First-principles data

r2SCAN meta-GGA run on barium zirconium hafnium oxide (Ba₃ZrHf₂O₉) (P4/mmm, #123) finished: average volume per atom = 14.7 Å³ per atom
PET-OMat-S (machine-learned potential) run on sodium iron manganese oxide (NaFeMnO₄) (Imma, #74), -0.75% uniaxial strain along [001] finished: average volume per atom = 11.6 Å³ per atom
PET-OMAD-S (machine-learned potential) run on Ni₃Al₄ intermetallic (C2/m, #12) finished: average volume per atom = 14.1 Å³ per atom
GGA-PBEsol run on Zn₂GeSiN₄ (Pc, #7), +1.5% biaxial strain in the (010) plane finished: average volume per atom = 11.0 Å³ per atom